Calculated properties

ordered ScSbSe0.5Te2.5(010) slab in Cm, 4.0 Å film by DFT (PBEsol) → electron affinity (EA) 4.11 eV
Pb3Sn2Se2S3 in C2/m by PET-OMat-S (machine-learned potential) → ΔH_f -0.50 eV atom⁻¹
Co2B in I4/mcm, (101) surface, 6.5 Å film by DFT (PBE) → γ_surf 2.67 J m⁻²
L10 PtZn(110) slab, 6.1 Å film by DFT (PBE) → work function 4.71 eV
CdI2-type germanium diiodide in P-3m1, nanosheet, 3 layers by DFT (LDA) → ionization potential 6.18 eV
Au1 Cu1 Sn2, slab cut parallel to the (10-10) plane, about 7 Å thick, with Sb for the outermost Sn by DFT (r2SCAN) → work function 5.04 eV
ordered Si0.75Ge0.25C in P-43m by GFN1-xTB (tight binding) → calculated E_gap 2.22 eV
B4 Mo1 Nb1 in Pmmm by DFT (PBEsol) → cell parameter a 3.055 Å, unit cell dimension b 3.287 Å, c 5.296 Å
ordered In0.5Ga0.5P0.5Sb0.5(11-20) slab in R3m, 8.6 Å film by DFT (PBE) → calculated smallest direct gap 0.846 eV
Ag1 Na1 Sc2 Te4 in P4/mmm by DFT (PBE) → mean atomic volume 26.9 A^3/atom
Al12 Ta1(001) slab in Im-3, 7.7 Å film by DFT (PBEsol) → work function 4.21 eV
ScIn2GaO6 in P-6m2 by SevenNet-l3i5 (machine-learned potential) → bulk elastic modulus 152 GPa
FeB-type titanium monosilicide in Pnma, neutral C_i center, 32-atom cell by DFT (r2SCAN) → electronic DOS in a window of about ±0.4 eV centered on the Fermi energy 0.398 states/eV per atom
Ge1 Si5(100) slab in Imm2, 7.8 Å film, hydrogen-capped by HSE06@PBE → calculated smallest direct gap 1.900 eV
Mo1 Si6 W2(001) slab in C222, 13.2 Å film by DFT (PBE) (remark: doubtful: it includes the strain energy of another functional's geometry) → γ_surf 2.00 J m⁻²
PrAu2Al2 in P4/nmm by DFT (PBEsol) → mean atomic volume 19.8 A^3/atom
Ag1 Au2 I8 Li1 in P-1, neutral V_I center (next to 1 Au and 2 Li), 24-atom cell, from the pure elements by PBEsol+D3(BJ) (remark: doubtful: it includes the strain energy of another functional's geometry) → energy of formation 1.87 eV
ordered KPt2Se1.5S1.5 in Cm by DFT (r2SCAN) → calculated widest gap in the density of states around E_F 1.215 eV, calculated HOMO-LUMO energy gap ΔE_HL 1.215 eV
Na1 Sb1 Se1 Te1 in R3m by HSE06@PBE → calculated E_gap 1.35 eV
silicon diselenide in C2/c, P_Se center, 1 in 24 by HSE06@PBE → calculated widest gap in the density of states around E_F 1.228 eV, calculated HOMO-LUMO energy gap ΔE_HL 1.222 eV, total spin magnetic moment of the cell 1 μB, maximum spin magnetic moment on a single atom 0.247 μB; vs measured: undoped SiSe2 (phase not stated): band gap 2.4 eV
ordered Hg0.5Zn0.5S(11-20) slab in P3m1, 3.9 Å film by DFT (PBE) → ionization potential 6.08 eV
O3 S3 Y4 in Pnc2 by DFT (PBEsol) → mean bond length at the S site for 4-fold coordination 2.712 Å
CuAu-type In0.5Ga0.5As, neutral V_Ga center, 32-atom cell by DFT (PBEsol) → calculated HOMO-LUMO energy gap ΔE_HL 0.000 eV
SnPbSe2 in P4/mmm by PET-OMAD-S (machine-learned potential) (remark: doubtful: the cell and its end members may not have kept one structure) → mixing energy relative to SnSe and PbSe in the Fm-3m structure 4.186 meV atom⁻¹
ordered Zr0.5Ti0.5Si2 in Pmmn by PBE+rVV10L → electronic DOS in a window of about ±0.4 eV centered on the Fermi energy 0.259 states/eV per atom
disilicon dinitride oxide, slab cut parallel to the (010) plane, about 8 Å thick by HSE06@PBE → calculated smallest direct gap 4.601 eV
ordered K4Sb2.5P0.5 in Cm by PET-MAD-S 1.6 (machine-learned potential) → ΔH_f -0.56 eV atom⁻¹
gallium(II) sulfide in R3m, nanosheet, 2 layers by r²SCAN+D3(BJ) → calculated smallest direct gap 2.728 eV; vs measured: bulk GaS (P63/mmc): smallest direct gap 2.8 eV (298 K, approximate one-photon absorption edge)
Al1 B1 N1 P1(11-20) slab in P3m1, 6.3 Å film by HSE06@PBE → calculated smallest direct gap 2.755 eV
ordered WS1.5Se0.5 in P2/m, nanosheet, 1 layer by rev-vdW-DF2 (remark: doubtful) → ionization potential 5.94 eV
zincblende aluminum arsenide(110) slab, 8.0 Å film by DFT (LDA) → electron affinity (EA) 4.49 eV; vs measured: AlAs (F-43m): electron affinity 3.5 eV (approximate value)
ordered Ga0.75Al0.25N in Cmmm, C_N center (next to 1 Al and 5 Ga), 12.5% C by DFT (LDA) (remark: doubtful: the moment doesn't fit the electron count, so bands are partly filled on this k-mesh) → total spin magnetic moment of the cell 0.743 μB, maximum spin magnetic moment on a single atom 0.277 μB